At the DFT-r2SCAN level, anatase TiO2 (I41/amd) with Ge on 6.25% of the Ti sites (1.8×10²¹ cm⁻³) (periodic array of neutral dopants, at the undoped r2SCAN lattice, no spin-orbit coupling) (remark: not checked against measurements) shows a dopant scattering potential for electrons (rms matrix element times cell volume, between states 0.66 Å⁻¹ apart and 0.12 eV from the band edge) of 39 eV Å³.
According to DFT-r2SCAN, heavily doped InP (F-43m) with 1.56% substitution of In by Y ([Y] = 3.1×10²⁰ cm⁻³) (periodically arranged neutral impurities, cell dimensions from r2SCAN+rVV10 for the undoped crystal, no spin-orbit interaction) (remark: not checked against measurements) has a dopant scattering potential for electrons (rms matrix element times cell volume, between states 0.93 Å⁻¹ apart and 0.88 eV from the band edge) of 82 eV Å³.
According to TASK on r²SCAN geometries, InGaZnO4 (R3m) with Ta on 11.1% of the Zn sites (1.4×10²¹ cm⁻³) (crystal with Ga and Zn in separate layers, periodic array of neutral dopants, at the undoped r2SCAN lattice, site symmetry m, no spin-orbit coupling) (remark: not checked against measurements; another form is close in energy, and other methods may prefer it) has a dopant scattering potential for electrons (rms matrix element times cell volume, between states 0.73 Å⁻¹ apart and 1.51 eV from the band edge) of 29 eV Å³.
At the LAK on r²SCAN geometries level, ZnO (space group P6_3mc) doped with 5.9×10²⁰ cm⁻³ of B replacing 1.39% of the Zn atoms (neutral dopants on a regular lattice, r2SCAN cell of the dopant-free crystal, SOC off) (remark: not checked against measurements) shows a dopant scattering potential for electrons (rms matrix element times cell volume, between states 0.40 Å⁻¹ apart and 0.54 eV from the band edge) of 71 eV Å³.
At the LAK on r²SCAN geometries level, α-Ga2O3 (R-3c) with In at 6.25% of the Ga positions and a dopant density of 2.6 × 10²¹ /cm³ (neutral dopants on a regular lattice, r2SCAN cell of the dopant-free crystal, SOC off) (remark: not checked against measurements) shows a dopant scattering potential for electrons (rms matrix element times cell volume, between states 0.86 Å⁻¹ apart and 1.91 eV from the band edge) of 20 eV Å³.
At the LAK on r²SCAN geometries level, InGaZnO4 in the R3m structure with 11.1% Y occupancy of the In positions (dopant density 1.4×10²¹ cm⁻³) (Ga and Zn on separate crystal planes, periodically arranged neutral dopants, cell fixed to the undoped r2SCAN one, spin-orbit interaction omitted) (remark: not checked against measurements) shows a dopant scattering potential for electrons (rms matrix element times cell volume, between states 0.73 Å⁻¹ apart and 1.51 eV from the band edge) of 26 eV Å³.
According to LAK on r²SCAN geometries, the F-43m phase of GaSb with Si-for-Ga substitution at 6.25% of the Ga positions (doping level 1.1×10²¹ cm⁻³) (periodically arranged neutral impurities, cell dimensions from r2SCAN+rVV10 for the undoped crystal, no spin-orbit interaction) (remark: not checked against measurements) has a dopant scattering potential for electrons (rms matrix element times cell volume, between states 1.03 Å⁻¹ apart and 0.17 eV from the band edge) of 47 eV Å³.
At the LAK on r²SCAN geometries level, heavily doped CdTe (F-43m) with 1.56% substitution of Te by I ([I] = 2.3×10²⁰ cm⁻³) (periodically arranged neutral impurities, cell dimensions from r2SCAN+rVV10 for the undoped crystal, no spin-orbit interaction) (remark: not checked against measurements) shows a dopant scattering potential for electrons (rms matrix element times cell volume, between states 0.42 Å⁻¹ apart and 0.82 eV from the band edge) of 76 eV Å³.